Computed values

a-Ga-Zn-O (cation ratio Ga:Zn = 1:1), O atom (bonded to 1 Ga and 2 Zn; 3.39 Å from the defect) at an O vacancy (charge +2; the missing O was bonded to 2 Ga and 1 Zn; nearest metals Zn at 2.7 Å, Ga at 2.7 Å, Ga at 3.1 Å, Zn at 3.7 Å and Ga at 3.8 Å) by r²SCAN (remark: such values missed their lab check; a learned potential made the glass) -> electric quadrupole coupling constant C_Q of the O-17 nucleus 4.21 MHz, asymmetry parameter of the nuclear quadrupole interaction 0.72